Computed values

compound  system  functional  remark  (+1/0) charge transition level above the VBM of 4H-SiC [eV]  energy of the 4H-SiC CBM above the +1/0 transition level [eV]  thermodynamic charge-state transition energy (+1/0) measured from the valence band top of amorphous SiO₂ [eV]  thermodynamic transition level (+1/0), energy below the conduction band minimum of amorphous SiO₂ [eV]
O vacancy near where SiO₂ meets the (11̄00) face of 4H-SiC  within a-SiO₂, 3.2 Å beyond interface 2, first shell of 2 Si  DFT-HSE06  one site in one model; one charge is only metastable; this method missed its lab check  -0.48  3.61  1.94  5.54